Calculated properties

Calculations on the band of the Rh-F stretch of F bonded to Mo and Rh (mixed with the skeletal bend at Mo bonded to five F and three Rh; 2 modes per cell) at the reacting site after the step MoF6 → MoF5* + F* on pristine Rh(111) slab (1.0 nm² cell) with rev-vdW-DF2 (remark: not checked against measurements; the product may have lower forms) yield an I_IR per cell (E ⊥ surface) of 8.1 km/mol.